Simulation summary

- H2 adsorbed on Rh(111) precovered with 9.9 CO per nm², 1.01 nm² cell: rev-vdW-DF2 shortest interfacial H–Rh bond, adsorbate H to surface Rh 1.77 angstrom, d_H–H of the adsorbed species 0.85 angstrom